scandium oxide (Sc3O) in P6322, No. 182 by DFT (PBEsol) -> mean atomic volume 17.2 Å³/atom
Zn4CdSe4Te in R3m, No. 160 by hybrid DFT (HSE06) -> mean atomic volume 25.3 Å³/atom